Simulation summary

At the DFT-PBEsol level, a neutral vacant Cr site (VCr) in rhombohedral Cr1 Cs1 Te2 (R3m) (28-atom cell, from the pure elements) shows a formation enthalpy of 1.9 eV.
According to r2SCAN+SOC, a neutral Ta-on-Ir antisite (TaIr) (next to 10 Ir and 2 Ta) in cubic Ir7 Ta1 (Fm$\bar{3}$m) (32-atom cell, Ir-rich) (remark: doubtful) has a formation enthalpy of 1.6 eV.
At the r2SCAN+SOC level, Al replacing Mg (AlMg) (12-fold site) in tetragonal Ge1 Mg2 (P4/nmm) (1 in 16) shows a substitution energy E$_{sub}$ of 0.3 eV.
According to DFT-HSE06, a neutral vacant Te site (VTe) (site 2 of 3) in monoclinic Ge4 S2 Sn1 Te3 (Cm) (30-atom cell, from the pure elements) (remark: doubtful: it includes the strain energy of another functional's geometry) has a formation enthalpy of 1.4 eV.
According to DFT-HSE06, a neutral vacant Pt site (VPt) in tetragonal O4 Pt1 Ru1 (I4$_1$md) (24-atom cell) has a density of states within about 0.4 eV of the Fermi energy of 0.261 states/eV per atom.
At the DFT-r2SCAN level, the (100) surface of Mg8Bi (I4/mmm) (14.6 Å film) shows a mean nearest-neighbour distance of 3.132 Å, a separation of the film's two opposite outermost atomic planes of 12.79 Å and a shortest interatomic contact of 3.114 Å.
At the DFT-r2SCAN level, Ge replacing Ga (GeGa) in monoclinic Ba3 Ga2 Zn4 (C2/m) (16.7% Ge) (remark: doubtful: differences from other cells or methods may come from unequal k-meshes, smearings or other settings) shows a lattice parameter along the a axis of 12.53 Å, a b-axis lattice constant of 4.466 Å, a c lattice constant of 9.216 Å and an avg. dopant–NN distance (3 neighbors) of 2.527 Å.
According to DFT-r2SCAN, a (010) slab of orthorhombic ordered Hf$_{0.5}$Ti$_{0.5}$Ge$_2$ (Amm2) (3.7 Å film) (remark: doubtful: it includes the strain energy of another functional's geometry) has a surface energy γ of 1.6 J/m2.